First-principles data

We ran r²SCAN on the Ruddlesden–Popper Co$_3$La$_4$O$_{10}$(010) surface (space group P2$_1$/c) (terminated by half a layer of O over O, pattern: 2 of 2 that end so) and found that its surface energy is 1.29 J/m².

When the (10-11) surface of Ca3Au4 (space group R-3) (ending in half a plane of Au over Ca, Au and Au) is calculated with r²SCAN, the surface energy is 0.84 J/m².

When the (001) face of pekovite (SrSi$_2$B$_2$O$_8$) (terminated by 2 Si over 3 O) is calculated with r²SCAN, the surface energy is 0.91 J/m².

We ran r²SCAN on the (101) surface of Ce2CrN3 (space group Immm) (ending in Ce over N) and found that its surface energy is 1.67 J/m².

When the orthorhombic Y-Sc-Cu compound YScCu(101) surface (space group Pnma) (terminated by YCu over Y) is calculated with r²SCAN, the surface energy is 1.23 J/m².

We ran r²SCAN on the (105) face of tetragonal iron aluminum silicide (Fe$_5$Al$_4$Si) (space group P4/mmm) (terminated by Fe$_5$Al$_4$Si over Fe$_5$Al$_4$Si) and found that its surface energy is 1.84 J/m².

When the (110) face of tetragonal chromium titanium molybdenum oxide (CrTiMoO$_6$) (space group P4$_2$nm) (terminated by 3 O over Cr$_2$Ti$_2$Mo$_2$O$_6$) is calculated with r2SCAN+U, the surface energy is 0.92 J/m².

We ran r2SCAN+rVV10 on the monoclinic Na$_3$GeTe$_3$(010) surface (space group P2$_1$/c) (terminated by Na over Te and Na) and found that its surface energy is 0.28 J/m².

We ran r²SCAN on the (123) surface of V6ZnAl5 (space group Immm) (ending in V6ZnAl5 over V6ZnAl5) and found that its surface energy is 1.77 J/m².

We ran r2SCAN+rVV10 on the (01$\bar{1}$5) face of rhombohedral strontium tin arsenide (SrSn$_2$As$_2$) (space group R$\bar{3}$m) (terminated by SnAs over Sr) and found that its surface energy is 0.52 J/m².

We ran r2SCAN+rVV10 on the (10$\bar{1}$0) face of trigonal MgBr$_2$ (magnesium dibromide) (space group P$\bar{3}$m1) (terminated by Br over Mg) and found that its surface energy is 0.35 J/m².

When a (11-1)-oriented UH₈C₁₄O₆ surface (space group C2/m) (H (out of H₂C₂) termination above O, H, C, HC₂ (out of H₂C₂) and C) is calculated with r2SCAN+rVV10, the surface energy is 0.44 J/m².